DFT results

PbAgTeF (No. 129) | SevenNet-l3i5 (machine-learned potential) | elastic stiffness c44 0.61 GPa | VRH Poisson's ratio 0.446 | longitudinal sound speed in the polycrystalline material 2.449 km s⁻¹ | polycrystalline transverse sound velocity 0.768 km s⁻¹ | Debye temperature (elastic) 90.79 K
Tl2TeSeO6F2 (Pm) | PBEsol | ΔE_f -1.06 eV/atom
SnGeSi8C2 (No. 8) | PET-OMAD-S (machine-learned potential) | ΔE_f 0.35 eV/atom
HgCdSe2 (No. 31) | r2SCAN+D3(BJ) | atomic volume 28.8 Å^3/atom